Q: What does DFT-HSE06 give for a C atom (bonded to 3 Si at 1.84 to 1.90 Å and 1 Sb at 2.14 Å; bonded to the added Sb; 1.4 Å into the 4H-SiC from the interface at the Si face (0001) of 4H-SiC) at a Si dangling bond (backed by three C) with Sb in place of the Si (charge 0; 0.3 Å into the 4H-SiC from the interface at the Si face (0001) of 4H-SiC) in a stack of SiO2/4H-SiC structure with polar interfaces (remark: one small model of the interface)?
A: The IAO partial charge on C in the ground state is -1.04 e.